{"formula": "ordered Al0.5In0.5B4P3Sb2", "sg": "Pm", "case": "uniaxial [010] strain of +2%, laterally clamped", "xc": "DFT-HSE06", "⟨dNN⟩ [Å]": 2.070, "shortest Sb nearest-neighbour distance [Å]": 2.205, "longest Sb–neighbour distance in the first coordination sphere [Å]": 2.263}
{"formula": "MgSn2Sb2", "sg": "R-3m", "case": "on the lattice of MgSn2As2", "xc": "DFT-r2SCAN", "⟨dNN⟩ [Å]": 2.851, "average nearest-neighbor distance at the 6-coordinate Sb site [Å]": 2.857}
{"formula": "BaTiO3 (barium metatitanate)", "sg": "Pm-3m", "case": "keeping the BaTaO3 lattice", "xc": "DFT-r2SCAN", "⟨dNN⟩ [Å]": 2.218, "average nearest-neighbor distance at the 6-coordinate Ti site [Å]": 2.048}
{"formula": "FeF3", "sg": "Pm-3m", "case": "spins 90° spiral", "xc": "DFT-PBEsol", "⟨dNN⟩ [Å]": 1.925}
{"formula": "Pb3TaTi2O9", "sg": "P-3m1", "case": "keeping the Ba3TaTi2O9 lattice", "xc": "DFT-r2SCAN", "⟨dNN⟩ [Å]": 2.160, "average nearest-neighbor distance at the 12-coordinate Pb site [Å]": 2.859}
{"formula": "CsAg2P", "sg": "I41/amd", "case": "keeping the CsAu2P lattice", "xc": "DFT-r2SCAN", "⟨dNN⟩ [Å]": 2.691, "average nearest-neighbor distance at the 2-coordinate Ag site [Å]": 2.319}
{"formula": "Co3Ni3Cu2", "sg": "Pmn21", "case": "sheared by +2.25% between the [010] and [100] axes", "xc": "DFT-PBEsol", "⟨dNN⟩ [Å]": 2.424, "shortest Ni nearest-neighbour distance [Å]": 2.414, "longest Ni–neighbour distance in the first coordination sphere [Å]": 2.508}
{"formula": "InGa2B2Bi5", "sg": "R3m", "case": "+3.6% biaxial strain in (0001), no Poisson relaxation", "xc": "DFT-r2SCAN", "⟨dNN⟩ [Å]": 2.601, "shortest In nearest-neighbour distance [Å]": 2.889, "longest In–neighbour distance in the first coordination sphere [Å]": 2.957}